DFT results

[r2SCAN] orthorhombic ordered Ba0.5Ca0.5Ga2O4 (Imm2): longest center-to-vertex distance in the Ba coordination polyhedron = 3.024 angstrom
[r2SCAN] orthorhombic barium calcium magnesium telluride BaCaMgTe3 (Cmcm), +1.5% biaxial strain in the (100) plane: longest center-to-vertex distance in the Ba coordination polyhedron = 3.597 angstrom, ε⊥ (normal to the (100) plane) = -0.805 %
[HSE06] triclinic ordered BaTeSe0.5S0.5 (P1), -2.4% biaxial strain in the (001) plane: longest center-to-vertex distance in the Ba coordination polyhedron = 3.678 angstrom, ε⊥ (normal to the (001) plane) = 2.530 %